DFT results

TaW₃C₂ (P6₃/mmc), -0.75% biaxial strain in the (10-10) plane by PET-OMat-S (machine-learned potential) => energy relative to the unstrained cell 1.633 meV/atom, mean in-plane stress, positive in tension -2.805 GPa
ZrSSe, 2D sheet, +1% biaxial strain in its plane by PBE => energy relative to the unstrained cell 2.180 meV/atom, mean in-plane stress, positive in tension 0.833 N/m